wurtzite aluminium nitride (space group No. 186), B replacing Al next to Si replacing Al (B<sub>Al</sub>–Si<sub>Al</sub>), charge 0, spin 1/2, about C1 symmetry, nucleus: Al with 4 N at 1.88 to 1.94 Å and 1 B at 2.46 Å, 2.46 Å from the atom with the most spin by HSE06 (remark: the isotropic part lacks core polarization) => isotropic component of the aluminum-27 hyperfine interaction -10.8 MHz, b(²⁷Al) = (A<sub>∥</sub> − A<sub>iso</sub>)/2 6.35 MHz